Calculated properties

Formula & System & Method & Remark & Shortest bond length Al-O [Å] & Longest bond length Al-O [Å] & Bond length Al-Cl (to the adsorbate) [Å] \\
\hline
hydroxylated α-Al2O3(1-102), with 4.1 terminal OH and 4.1 bridging OH per nm² & surface Al atom (bonded to 5 O, and to Cl of the adsorbate; 1.6 Å below the adsorbate-free surface's top heavy atom) beside reacted HCl (split into Cl (on Al) and H (on O)), coverage 0.82 per nm² & r²SCAN+rVV10 & other products may be lower & 1.84 & 2.07 & 2.25 \\